Calculated properties

Within harmonic free energies on optB88-vdW//rev-vdW-DF2, adsorbed layer of O atoms on Ir(100) (slab area 1.19 × 10⁻¹⁴ cm² per cell) (remark: rough, and ignores reactions) is found to have a θeq at 200 °C and 10 Pa O2 of 13.4 per nm², a θeq at 300 °C and 10 Pa O2 of 13.4 per nm² and a θeq at 400 °C and 10 Pa O2 of 13.4 per nm².
a NH3 adlayer on Al-terminated D0₂₃ ZrAl3(110) (slab area 1.47 × 10⁻¹⁴ cm² per cell) was studied in harmonic free energies on optB88-vdW//rev-vdW-DF2 (remark: not checked against measurements; rough, and ignores reactions), where its θeq at 200 °C and 10 Pa NH3 equals 0.0 per nm², its θeq at 300 °C and 10 Pa NH3 equals 0.0 per nm² and its θeq at 400 °C and 10 Pa NH3 equals 0.0 per nm².